vdW-DF-cx predicts that lanthanum silicide (La₅Si₃) (I4/mcm) has a spin moment at the La site of 0.00 Bohr magnetons.
PBEsol predicts that dhcp La (P6₃/mmc) has a spin moment at the La site of 0.00 Bohr magnetons.
rev-vdW-DF2 predicts that C15 LaRu2 (Fd-3m) has a spin moment at the La site of 0.00 Bohr magnetons and a spin moment at the Ru site of 0.00 Bohr magnetons.
HSE06 gives lanthanum germanide (La₅Ge₃) (P6₃/mcm) a spin moment at the La site of 0.00 Bohr magnetons.